compound, theory, shortest C–Cu bond length between adsorbate and surface [angstrom], r(Cu–C) within the adsorbate [angstrom]
Cu(P(CH3)3)Cp adsorbed on Cu(111), rev-vdW-DF2, 2.32, 2.30